1. Li₆NBr₃ (space group Fm3̄m): r2SCAN+D4 E_form -1.2 eV atom⁻¹
2. LiYSe2 (space group Cm): r²SCAN E_form -1.9 eV atom⁻¹
3. Li₂CoP₂ (space group P4̄m2): r²SCAN E_form -0.3 eV atom⁻¹
4. LaSn (space group Cmcm): r²SCAN E_form -0.9 eV atom⁻¹
5. Zr(OH)₂F₂·5H₂O (space group P2/c): r2SCAN+rVV10 E_form -1.6 eV atom⁻¹
6. CsCuSe (space group Cmcm): r2SCAN+rVV10 E_form -0.8 eV atom⁻¹
7. CsCl₃ (space group Pnma): r2SCAN+rVV10 E_form -1.3 eV atom⁻¹
8. Ba₂Y₆Mg₇ (space group I4/mmm): r²SCAN E_form -0.1 eV atom⁻¹
9. Ti₆BP₂ (space group P6̄2m): r²SCAN E_form -1.0 eV atom⁻¹
10. BaCa₂PN (space group Cc): r²SCAN E_form -1.1 eV atom⁻¹
11. Nb2In7C (space group R-3m): r²SCAN E_form -0.2 eV atom⁻¹
12. La₂WO₆ (space group Ccce): r²SCAN E_form -3.3 eV atom⁻¹; vs lab value: La2WO6 (phase not stated): formation enthalpy -2807 kJ/mol
13. ThOsBN (space group P4/nmm): r²SCAN E_form -1.0 eV atom⁻¹
14. Cs2SbO2(PO4) (space group Cmcm): r²SCAN E_form -2.2 eV atom⁻¹
15. strontium fluoroberyllate (SrBeF₄) (space group Pna2₁): r²SCAN E_form -3.9 eV atom⁻¹
16. MgZrGa₂ (space group P4/mmm): GGA-PBEsol E_form -0.5 eV atom⁻¹
17. orthorhombic TiNiSi (space group Pnma): GGA-PBE E_form -0.9 eV atom⁻¹
18. KInSnTe₄ (space group I222): r2SCAN+rVV10 E_form -0.6 eV atom⁻¹
19. VNiSb (space group P63/mmc), no spin: r²SCAN E_form -0.1 eV atom⁻¹
20. Li₂ZnSi₂ (space group I4₁/amd): r²SCAN E_form -0.2 eV atom⁻¹
21. Li2Th(CN2)3 (space group P6322): GGA-PBEsol E_form -0.7 eV atom⁻¹
22. H₂AsIO₄ (space group P2/c): r2SCAN+D4 E_form -0.9 eV atom⁻¹
23. Y₂Pt₂O₇ (space group Fd3̄m): r²SCAN E_form -2.2 eV atom⁻¹
24. YbNiZn (space group P-62m): GGA-PBE E_form -0.3 eV atom⁻¹